DFT results

crystal; symmetry; system; theory; remark; surface energy [J/m^2]
orthorhombic TaCo2B4; No. 71; (001)-oriented surface, 12.4-Å-thick slab; BEEF-vdW; doubtful: it includes the strain energy of another functional's geometry; 2.7
NaAuO2; Cmcm; (100) surface, 3.6 Å film; r2SCAN+D4; -; 0.3
hexagonal Ta2AgAl3; No. 194; (10-10)-oriented surface, 4.5-Å-thick slab; EAM (force field); -; 1.2
orthorhombic RuIrO4; No. 65; (010)-oriented surface, 6.3-Å-thick slab; PBEsol; -; 1.5